Computed values

DFT (r2SCAN) run on indium zinc oxide (amorphous, 2 In per 1 Zn), O atom (bonded to 3 In; to 3 In and 1 Zn without the defect; 2.67 Å from the defect) at an O vacancy holding two H (charge 0; as two H on metals; the missing O was bonded to 4 In; nearest metals In at 2.1 Å, In at 2.3 Å, In at 2.4 Å, In at 2.8 Å and Zn at 3.7 Å) (remark: such values missed their lab check; a learned potential made the glass) finished: ¹⁷O QCC (C_Q) = 4.83 MHz, quadrupolar asymmetry parameter η_Q = 0.44
LAK on r2SCAN geometries run on amorphous In-Ga-Zn oxide (In:Ga:Zn = 2:1:1), O atom (bonded to 1 In and 2 Ga; to 1 In, 1 Ga and 1 Zn without the defect; 2.08 Å from the defect) at an O vacancy (charge +2; the missing O was bonded to 1 In, 2 Ga and 1 Zn; nearest metals Ga at 2.1 Å, Ga at 2.3 Å, In at 2.7 Å, Ga at 3.0 Å and Zn at 3.0 Å) (remark: such values missed their lab check; a learned potential made the glass; includes a lasting rearrangement of the glass) finished: ¹⁷O QCC (C_Q) = 6.05 MHz
LAK on r2SCAN geometries run on indium zinc oxide (amorphous, 1 In per 2 Zn), O atom (bonded to 1 In and 3 Zn; 3.45 Å from the defect) at interstitial H (charge +1; as a hydroxyl; nearest metals Zn at 2.3 Å, Zn at 2.4 Å, Zn at 2.6 Å, Zn at 2.6 Å and Zn at 2.6 Å) (remark: such values missed their lab check; a learned potential made the glass) finished: ¹⁷O QCC (C_Q) = 1.51 MHz
HSE06 on r2SCAN geometries run on melt-quenched amorphous InGaZnO4 (quench rate 3 K/ps), O atom (bonded to 1 In, 1 Ga and 2 Zn; to 1 In and 2 Zn without the defect; 3.61 Å from the defect) at interstitial H (charge +1; as a hydroxyl; nearest metals Ga at 2.3 Å, Ga at 2.6 Å, In at 2.8 Å, Zn at 2.9 Å and In at 3.0 Å) (remark: such values missed their lab check; a learned potential made the glass; includes a lasting rearrangement of the glass) finished: ¹⁷O QCC (C_Q) = 2.30 MHz
HSE06 on r2SCAN geometries run on indium zinc oxide (amorphous, 1 In per 5 Zn), O atom (bonded to 2 In and 1 Zn at 1.94 to 2.25 Å), quenched sample no. 6, free of defects (remark: such values missed their lab check; a learned potential made the glass) finished: ¹⁷O QCC (C_Q) = -2.71 MHz
DFT (r2SCAN) run on indium gallium oxide (amorphous, 1 In per 2 Ga), O atom (bonded to 2 In and 2 Ga at 1.86 to 2.55 Å), quenched sample no. 8, free of defects (remark: such values missed their lab check; a learned potential made the glass) finished: ¹⁷O QCC (C_Q) = 4.06 MHz, quadrupolar asymmetry parameter η_Q = 0.11
DFT (r2SCAN) run on amorphous Ga-Zn oxide (Ga:Zn = 1:1), O atom (bonded to 2 Ga and 1 Zn at 1.84 to 2.02 Å), defect-free, quenched sample 5 (remark: such values missed their lab check; a learned potential made the glass) finished: ¹⁷O QCC (C_Q) = 5.41 MHz, quadrupolar asymmetry parameter η_Q = 0.35
LAK on r2SCAN geometries run on amorphous mixed oxide of indium, gallium and zinc in the atomic proportions 3:2:1, O atom (bonded to 2 In, 1 Ga and 1 Zn; 3.24 Å from the defect) at interstitial H (charge -1; as H on metal; nearest metals In at 1.8 Å, In at 1.9 Å, Ga at 2.9 Å, Ga at 3.0 Å and Ga at 3.1 Å) (remark: such values missed their lab check; a learned potential made the glass; usually not the lowest form at this charge; includes a lasting rearrangement of the glass) finished: ¹⁷O QCC (C_Q) = 1.26 MHz
DFT (r2SCAN) run on amorphous Ga-Zn oxide (Ga:Zn = 1:2), O atom (bonded to 1 Ga and 2 Zn; 3.15 Å from the defect) at interstitial H (charge -1; as H on metal; nearest metals Zn at 1.7 Å, Ga at 1.8 Å, Ga at 2.7 Å, Zn at 2.8 Å and Zn at 3.0 Å) (remark: such values missed their lab check; a learned potential made the glass; usually not the lowest form at this charge; includes a lasting rearrangement of the glass) finished: ¹⁷O QCC (C_Q) = 5.37 MHz, quadrupolar asymmetry parameter η_Q = 0.34
LAK on r2SCAN geometries run on amorphous-phase Ga2O3, O atom (bonded to 3 Ga; 3.90 Å from the defect) at interstitial H (charge -1; as H on metal; nearest metals Ga at 1.6 Å, Ga at 2.5 Å, Ga at 3.0 Å, Ga at 3.2 Å and Ga at 3.3 Å) (remark: such values missed their lab check; a learned potential made the glass; usually not the lowest form at this charge; includes a lasting rearrangement of the glass) finished: ¹⁷O QCC (C_Q) = 6.00 MHz
HSE06 on r2SCAN geometries run on indium gallium oxide (amorphous, 1 In per 5 Ga), O atom (bonded to 1 In and 2 Ga; 3.83 Å from the defect) at interstitial H (charge -1; as a hydroxyl; nearest metals Ga at 2.2 Å, Ga at 2.3 Å, Ga at 2.3 Å, Ga at 2.6 Å and Ga at 2.7 Å) (remark: such values missed their lab check; a learned potential made the glass; metals trap two of the electrons, and in HSE06 such forms are almost never as stable as charge +1; includes a lasting rearrangement of the glass) finished: ¹⁷O QCC (C_Q) = 5.77 MHz
HSE06 on r2SCAN geometries run on amorphous In-Ga-Zn oxide (In:Ga:Zn = 3:1:2), O atom (bonded to 2 In and 2 Ga; 3.92 Å from the defect) at an O vacancy holding two H (charge +2; as one H on metal and a hydroxyl; the missing O was bonded to 4 In; nearest metals In at 2.1 Å, In at 2.3 Å, In at 2.3 Å, In at 2.6 Å and Ga at 3.5 Å) (remark: such values missed their lab check; a learned potential made the glass) finished: ¹⁷O QCC (C_Q) = -2.53 MHz
DFT (r2SCAN) run on amorphous In-Ga oxide (In:Ga = 1:1), O atom (neighbours Ga at 2.01 Å (which has 5 O), In at 2.16 Å (5 O), In at 2.24 Å (4 O), In at 2.34 Å (6 O); 2.62 Å from the defect) at an O vacancy (charge +2; the missing O was bonded to 2 In and 1 Ga; nearest metals In at 2.3 Å, In at 2.4 Å, Ga at 3.3 Å, In at 3.4 Å and In at 3.6 Å) (remark: such values missed their lab check; a learned potential made the glass; the sign means little, as η is near 1) finished: ¹⁷O QCC (C_Q) = -3.00 MHz, quadrupolar asymmetry parameter η_Q = 0.86
DFT (r2SCAN) run on amorphous mixed oxide of indium, gallium and zinc in the atomic proportions 1:3:2, O atom (bonded to 1 Ga and 2 Zn; 1.85 Å from the defect) at interstitial H (charge +1; as a hydroxyl; nearest metals Zn at 2.2 Å, Zn at 2.4 Å, In at 2.6 Å, Zn at 2.6 Å and Ga at 2.9 Å) (remark: such values missed their lab check; a learned potential made the glass) finished: ¹⁷O QCC (C_Q) = 5.68 MHz, quadrupolar asymmetry parameter η_Q = 0.13
HSE06 on r2SCAN geometries run on indium gallium oxide (amorphous, 2 In per 1 Ga), O atom (bonded to 3 In and 1 Ga at 1.88 to 2.34 Å), quenched sample no. 4, free of defects (remark: such values missed their lab check; a learned potential made the glass) finished: ¹⁷O QCC (C_Q) = -2.68 MHz
HSE06 on r2SCAN geometries run on amorphous mixed oxide of indium, gallium and zinc in the atomic proportions 2:1:3, O atom (bonded to 3 In and 1 Zn; 2.60 Å from the defect) at an O vacancy holding one H (charge -1; as H on metal; the missing O was bonded to 2 In and 2 Zn; nearest metals Zn at 1.5 Å, In at 1.7 Å, Zn at 2.1 Å, In at 2.5 Å and In at 3.5 Å) (remark: such values missed their lab check; a learned potential made the glass; it may ionize in a larger cell; metals trap two of the electrons, and in HSE06 such forms are almost never as stable as charge +1) finished: ¹⁷O QCC (C_Q) = 2.90 MHz
HSE06 on r2SCAN geometries run on amorphous mixed oxide of indium, gallium and zinc in the atomic proportions 3:1:1, O atom (bonded to 3 In and 1 Ga; to 2 In and 1 Ga without the defect; 3.12 Å from the defect) at an O vacancy with one H 2.9 Å away (charge -1; as H on metal; the missing O was bonded to 2 In, 1 Ga and 1 Zn; the metals nearest to the vacant site are Ga at 1.4 Å, In at 2.0 Å, In at 2.2 Å, Zn at 2.4 Å and Ga at 3.2 Å) (remark: such values missed their lab check; a learned potential made the glass; the structure isn't a minimum in HSE06; it may ionize in a larger cell; metals trap two of the electrons, and in HSE06 such forms are almost never as stable as charge +1) finished: ¹⁷O QCC (C_Q) = 3.30 MHz
LAK on r2SCAN geometries run on gallium zinc oxide (amorphous, 5 Ga per 1 Zn), O atom (bonded to 3 Ga; 3.73 Å from the defect) at interstitial H (charge +1; as a hydroxyl; nearest metals Ga at 2.4 Å, Ga at 2.5 Å, Ga at 2.7 Å, Ga at 3.1 Å and Ga at 3.4 Å) (remark: such values missed their lab check; a learned potential made the glass; includes a lasting rearrangement of the glass) finished: ¹⁷O QCC (C_Q) = 5.64 MHz
HSE06 on r2SCAN geometries run on amorphous In-Ga-Zn oxide (In:Ga:Zn = 1:3:6), O atom (bonded to 4 Zn; 3.49 Å from the defect) at an O vacancy holding one H (charge -1; as H on metal; the missing O was bonded to 1 Ga and 3 Zn; nearest metals Zn at 1.5 Å, Ga at 1.7 Å, Zn at 2.0 Å, Zn at 2.3 Å and Ga at 3.4 Å) (remark: such values missed their lab check; a learned potential made the glass; metals trap two of the electrons, and in HSE06 such forms are almost never as stable as charge +1) finished: ¹⁷O QCC (C_Q) = 2.00 MHz
DFT (r2SCAN) run on amorphous In-Zn oxide (In:Zn = 5:1), O atom (bonded to 3 In; 3.87 Å from the defect) at interstitial H (charge -1; as H on metal; nearest metals In at 1.8 Å, In at 2.2 Å, In at 2.8 Å, In at 3.0 Å and In at 3.3 Å) (remark: such values missed their lab check; a learned potential made the glass; the structure isn't a minimum in HSE06; usually not the lowest form at this charge) finished: ¹⁷O QCC (C_Q) = 5.52 MHz, quadrupolar asymmetry parameter η_Q = 0.43
LAK on r2SCAN geometries run on amorphous mixed oxide of indium, gallium and zinc in the atomic proportions 10:1:1, O atom (bonded to 2 In and 1 Zn; 1.54 Å from the defect) at interstitial H (charge -1; as a hydroxyl; nearest metals In at 2.6 Å, In at 2.6 Å, In at 2.7 Å, In at 2.8 Å and In at 3.1 Å) (remark: such values missed their lab check; a learned potential made the glass; it may ionize in a larger cell; metals trap two of the electrons, and in HSE06 such forms are almost never as stable as charge +1; the sign means little, as η is near 1) finished: ¹⁷O QCC (C_Q) = 4.61 MHz
DFT (r2SCAN) run on indium zinc oxide (amorphous, 1 In per 3 Zn), O atom (bonded to 1 In and 3 Zn; 3.17 Å from the defect) at an O vacancy holding one H (charge -1; as H on metal; the missing O was bonded to 2 In and 2 Zn; nearest metals Zn at 2.1 Å, In at 2.2 Å, In at 2.3 Å, Zn at 2.8 Å and Zn at 3.0 Å) (remark: such values missed their lab check; a learned potential made the glass; it may ionize in a larger cell; metals trap two of the electrons, and in HSE06 such forms are almost never as stable as charge +1; the sign means little, as η is near 1) finished: ¹⁷O QCC (C_Q) = 2.26 MHz, quadrupolar asymmetry parameter η_Q = 0.93
HSE06 on r2SCAN geometries run on amorphous mixed oxide of indium, gallium and zinc in the atomic proportions 1:4:1, O atom (bonded to 1 In and 2 Ga; 2.84 Å from the defect) at an O vacancy holding one H (charge +1; as H on metal; the missing O was bonded to 1 In and 3 Ga; nearest metals Ga at 1.9 Å, Ga at 2.1 Å, Ga at 2.5 Å, In at 2.5 Å and Ga at 3.2 Å) (remark: such values missed their lab check; a learned potential made the glass) finished: ¹⁷O QCC (C_Q) = 5.63 MHz
DFT (r2SCAN) run on amorphous mixed oxide of indium, gallium and zinc in the atomic proportions 4:1:1, O atom (bonded to 3 In and 1 Ga at 1.88 to 2.57 Å), quenched sample no. 5, free of defects (remark: such values missed their lab check; a learned potential made the glass) finished: ¹⁷O QCC (C_Q) = -3.15 MHz, quadrupolar asymmetry parameter η_Q = 0.80